DFT results

1. CsRbK2Cl4 (P2/m): PET-OMat-S+D3(BJ) (machine-learned potential) shear modulus (Hill average) 8.18 GPa, Young's modulus (Hill average) 21.08 GPa, Poisson's ratio (Hill average) 0.289, longitudinal speed of sound in a polycrystal 3.246 km/s, transverse speed of sound in a polycrystal 1.768 km/s, elastic Debye temperature 179.9 K
2. In2SnSTe2 (P3m1): r2SCAN meta-GGA (remark: without LO-TO splitting) highest zone-center phonon 172 cm-1
3. CdGaBiTe2Se2 (C2): SevenNet-l3i5 (machine-learned potential) (remark: doubtful: the cell and its end members may not have kept one structure) energy of mixing from CdBi2Te2Se2 and CdGa2Te2Se2 in the C2 structure 100.2 meV/atom
4. Sr₂AuCu (Fm-3m, No. 225): DFT (PBEsol) (remark: without LO-TO splitting) highest zone-center phonon 134 cm-1
5. MgCd4Se5 (R3m): r2SCAN meta-GGA volume 28.3 Å³/atom
6. Cs₂LiAlCl₆ (Fm-3m, No. 225), under 1 GPa: SCAN+rVV10 volume 24.1 Å³/atom
7. WMo₂Ta (P4/mmm, No. 123): DFT (PBEsol) volume 15.9 Å³/atom
8. V₅Zn (Cmmm, No. 65): HSE06 hybrid DFT density of states within about 0.4 eV of the Fermi level 0.637 states/eV per atom
9. Ba₂AuSb (P4/mmm, No. 123): vdW-DF3-opt1 formation energy -0.92 eV/atom
10. Ag3Au5 (Amm2): r2SCAN meta-GGA mean distance from Ag to its 12 nearest neighbours 2.911 Å
11. Sb₄S₅ (P2₁, No. 4): r2SCAN+D3(BJ) lattice constant a 6.884 Å, lattice constant b 11.94 Å, lattice constant c 7.080 Å, density 4.082 g/cm³, mean distance to the nearest neighbour 2.442 Å, β of the conventional cell 115.2 °
12. FrLuSe2 (R-3m), +0.8% biaxial strain in the (10-10) plane: PET-MAD-S 1.6 (machine-learned potential) volume 33.0 Å³/atom